We ran PBEsol on cubic MgZrPdCu [F-43m] and found that its bulk modulus B is 122 GPa. When cubic Sn6SiO8 [F-43m] is calculated with r2SCAN, the conduction-band effective mass is 0.47 m_0. We ran PBEsol on tetragonal Ba2SrNa [P4mm] (at the lattice parameters of Ba2SrCa) and found that its density of states within about 0.2 eV of the Fermi energy is 1.149 states/eV per atom, its Fermi-surface average of v_F is 2.895 10⁵ m/s, its direction-averaged Drude plasma frequency is 2.510 eV, its basal-plane Drude plasma energy ħω_p is 2.727 eV, its intraband plasma energy for polarisation parallel to the c axis is 2.007 eV and its ρ_0λ averaged over transport directions is 26.35 10⁻¹⁶ Ω m². We ran PBEsol on Ca2HfZrO6 [C2/m] and found that its polycrystalline longitudinal sound velocity is 6.348 km/s, its polycrystalline transverse sound velocity is 3.438 km/s and its Θ_D (elastic) is 494.1 K. We ran LDA on tetragonal RuRh2Zn [I-4m2] and found that its density of states within about 0.2 eV of the Fermi energy is 0.962 states/eV per atom and its Fermi-surface average of v_F is 3.464 10⁵ m/s. We ran PBEsol+DMFT on FeSb2 [I4/mcm] and found that its largest long-lived d-shell local moment in the paramagnetic state is 1.248 μB, its largest instantaneous d-shell magnetic moment is 2.059 μB and its effective mass enhancement is 2.408. When β-Ga2O3 [C2/m] (+2% uniaxial strain along [010]) is calculated with HSE06, the calculated minimum vertical band gap is 4.112 eV. As measured, unstrained Ga2O3 (β, C2/m) has a smallest direct gap of 4.9 eV (ARPES). We ran PBEsol on tetragonal MoCuZn2 [P4/mmm] (remark: without LO-TO splitting) and found that its highest Γ-point phonon frequency is 242 1/cm.